We ran DD-PBE0 on HSE06 geometries on Si on N's site next to Ti on Si's site in beta-Si3N4 (P63/m) (charge +2, spin 3/2, on the N site with 3 Si at a mean 1.74 Å, about Cs symmetry, nucleus: Si with 4 N at 1.71 to 1.78 Å, 3.09 Å from the atom with the most spin, mean of 2 alike) (remark: the ground state is unsure; the isotropic part lacks core polarization) and found that its ²⁹Si a_iso is -5.62 MHz and its ²⁹Si anisotropic hyperfine parameter b (with A∥ = a + 2b) is -0.39 MHz. We ran r2SCAN on an O atom (bonded to 2 In and 2 Zn; 2.91 Å from the defect) at interstitial H (charge -1; as a hydroxyl; nearest metals Zn at 2.4 Å, Zn at 2.5 Å, Zn at 2.5 Å, Zn at 2.6 Å and In at 3.0 Å) in non-crystalline In-Zn oxide of metal composition In:Zn = 2:1 (remark: not checked against measurements; a learned potential made the glass; it may ionize in a larger cell; metals trap two of the electrons, and in HSE06 such forms are almost never as stable as charge +1; without the cell's charged background, about 0.2 eV higher per unit of positive charge; with the core hole its sign may differ) and found that its O 1s binding energy shift in the initial-state approximation, relative to the O mean in the pristine film is -0.23 eV and its change in the atom's initial-state O 1s binding energy on introducing the defect is -0.10 eV. When N on O's site next to N on O's site in hexagonal La2O3 (P-3m1) (charge +4, at a 4-fold site of O, Ci but nearly C2h symmetry, local vibrational mode: the only one, mainly a stretch of N-N) is calculated with r2SCAN (remark: its lab check passed, but had no case like this), the mode frequency (harmonic) is 2251 cm⁻¹ and the harmonic LVM frequency (defect nitrogen pair as ¹⁵N¹⁵N instead of ¹⁴N¹⁴N) is 2175 cm⁻¹. When a wurtzite Al0.67Sc0.33N(0001) capacitor with short-circuited Pt(111) electrodes (8 cation planes, zigzag-chain alloy, strained fcc platinum electrodes, atomically sharp interfaces, single domain, Ti interlayer substituting the first metal plane of the top electrode, polarization pointing away from the top electrode) is calculated with LDA on r2SCAN+rVV10 geometries (remark: not checked against measurements; an electrode reconstructed), the internal electric field along the film normal (positive along the polarization) is 8.5 MV/cm. We ran rev-vdW-DF2 on the band of the antisymmetric C-H stretch of CH2 bonded to two C (one mode per cell) at the reacting site after the step Ru(chd)(CO)3 → Ru(chd)(CO)2* + CO (chd = 1,3-cyclohexadiene) on hydroxylated α-Al2O3(0001) surface with 15.3 bridging OH groups per nm² (simulation cell of 1.4 nm²) (remark: the product may have lower forms) and found that its mean internuclear distance r of the bonds taking part in the stretch is 1.103 Å. We ran r2SCAN ΔSCF on a Ti atom (bonded to 1 H at 2.03 Å, 2 C at 2.10 to 2.11 Å and 2 Al at 2.80 to 2.96 Å; bonded to the added H; 4.1 Å into the electrode from the electrode's other outer plane) at interstitial H (4.1 Å into the electrode from the electrode's outer plane) in a stack of monoclinic HfO2(001) film with Ti3AlC(001) top and bottom electrodes (remark: atoms' shifts narrowly missed their lab check; one small model of the interface; the stack's own moments are left out) and found that its Ti 2p3/2 CEBE (zero at E_F, scale calibrated to one measured line) is 454.21 eV and its Ti 2p core-level shift (CLS) referenced to the mean binding energy within the electrode in the absence of the defect is 0.04 eV. We ran rev-vdW-DF2 on MeC(NMe)2 adsorbed on the Al/Ru-terminated RuAl(110) surface (1.01 nm² cell, Me-amd: N,N'-dimethylacetamidinate) (remark: not checked against measurements; the surface itself rearranges; at best metastable in rev-vdW-DF2; a forced packing, past saturation) and found that its mean formation energy per adsorbate at 4.9 per nm², referenced to CH4(g), NH3(g) and H2(g) is 4.65 eV. We ran RPBE on the F interstitial (F_i) in hexagonal Co (cobalt) (P63/mmc, #194) (ferromagnetic host, exposed to HF and H2 at 1 bar each, provided no compound precipitates) (remark: not checked against measurements) and found that its log10 of the equilibrium concentration of dissolved F in atoms per host atom at 100 °C is -62.6, its log10 of the equilibrium concentration of dissolved F in atoms per host atom at 400 °C is -36.7 and its log10 of the equilibrium concentration of dissolved F in atoms per host atom at 800 °C is -24.6. When an O atom (bonded to 3 Ga; 2.97 Å from the defect) at an O vacancy (charge 0; the missing O was bonded to 2 Ga and 1 Zn; nearest metals Ga at 1.5 Å, Ga at 1.7 Å, Ga at 3.5 Å, Ga at 3.6 Å and Zn at 3.6 Å) in non-crystalline Ga-Zn oxide of metal composition Ga:Zn = 1:1 is calculated with r2SCAN (remark: such values missed their lab check; a learned potential made the glass; includes a lasting rearrangement of the glass), the ¹⁷O C_Q is 5.51 MHz and the quadrupolar asymmetry is 0.24. When the etch step (*Ge)GeCl3 + Br(g) → *Ge• + GeBrCl3(g) (Br• breaking the last Ge-Ge back bond; once the site has reacted with 2 Cl2) on Ge(100)-(2×1) slab fully Cl-capped at the dimers, one Cl per dimer atom (cell area 1.28 nm²) is calculated with HSE06-D3(BJ)//r2SCAN+rVV10 (remark: not checked against measurements; includes the strain of a crowded layer; without the halogen atom's spin-orbit coupling), the adsorption energy E_ads prior to reaction, with negative values for exothermic adsorption is -0.28 eV, the overall reaction energy, separated reactants to separated products is -2.56 eV and the reaction energy before product desorption, relative to the separated reactants is -3.00 eV. We ran all-electron r2SCAN ΔSCF on r2SCAN+rVV10 geometries on an N atom (bonded to C and Si; one of 4 alike) of gaseous tetrakis(isocyanato)silane (Si(NCO)4) (isolated gas-phase molecule) and found that its N 1s XPS peak shift in binding energy, referenced to N with 3 bonded H neighbours in NH3 vapour is 0.48 eV. When an ordered monolayer of the thiol C11H25NS (R-SH → RS* + H*, R = 11-aminoundecyl, H* on a surface anion) on clean (10-10) facet of AlN (coverage 4.32 molecules nm⁻², 2 per surface cell) is calculated with rev-vdW-DF2, the number of gauche torsions along the tails, N_g is 0 per cell, the ⟨N_bonds⟩ (molecule–surface) is 1.5 per molecule and the mean molecule–substrate sulfur–aluminum bond distance is 2.39 Å. We ran RPBE on r2SCAN geometries on Nb impurity in tetragonal Ru2Al3 (I4/mmm, #139) (Δμ_i ≤ 0 and vacancy E_f ≥ 0 as the only bounds on the rich limits, no limits from other compounds) (remark: the same calculation in r2SCAN missed its lab check; this route is in doubt) and found that its Ru-rich equilibrium activation enthalpy of diffusion via V_Ru, with its most stable site as the zero of energy is 7.72 eV, its equilibrium activation energy for diffusion by the Al vacancy mechanism, relative to its most stable site (Ru-rich limit) is 2.79 eV, its equilibrium activation energy for diffusion by the Ru vacancy mechanism, relative to its most stable site (Al-rich limit) is 3.39 eV and its Al-rich equilibrium activation enthalpy of diffusion via V_Al, with its most stable site as the zero of energy is 4.07 eV. We ran r2SCAN+rVV10//rev-vdW-DF2 on H transfer to the surface (SiH4* → SiH3* + H*) on the Si-terminated TaSi2(10-12) slab with a preadsorbed I layer of 6.5 atoms nm⁻² (A = 1.53 nm²) (remark: the same calculation in rev-vdW-DF2 missed its lab check on clean surfaces' barriers; the barrier may be far too high, as the path may not begin at the reactant's lowest pose; the surface itself rearranges; the layer rearranges into a higher form than its reference, and a lower one may exist; the search may have missed a lower arrangement of the layer; getting through the layer probably has a higher barrier) and found that its TS energy vs. gas-phase reactant is 0.80 eV. When In on Hf's site next to Ta on Hf's site in monoclinic HfO2 (P21/c) (charge -1, spin 1/2, about C1 symmetry, nucleus: O with 1 Hf at 2.01 Å, 1 Ta at 2.01 Å and 1 In at 2.24 Å, 2.01 Å from the atom with the most spin) is calculated with HSE06, the isotropic part of the ¹⁷O hyperfine tensor is 4.88 MHz, the ¹⁷O anisotropic HFCC A_aniso (A∥ = A_iso + 2A_aniso) is -2.89 MHz, the N↑ − N↓ in the atom's Voronoi cell is 0.033 electrons and the s-orbital spin population in the atom's PAW sphere is -0.001 electrons. We ran r2SCAN+rVV10 on the band of the O-H stretch of weakly hydrogen-bonded OH bonded to Si (the 2nd highest in wavenumber of 3 such; one mode per cell) at the reacting site after the step Hf-O-H* + TiCl4 → Hf-O-TiCl3* + HCl (earlier: HfCl4 binds at O-H and loses Cl as HCl, then H2O replaces the grafted group's Cl with OH, releasing HCl (three times)) on α-cristobalite SiO2(101) with 4.9 single silanols per nm² (1.6 nm² cell) (remark: the product may have lower forms) and found that its mean internuclear distance r of the bonds taking part in the stretch is 0.966 Å, its axial component of the bond's Cartesian interatomic force constant is 47.3 eV/Å² and its H···Cl hydrogen bond distance is 2.51 Å.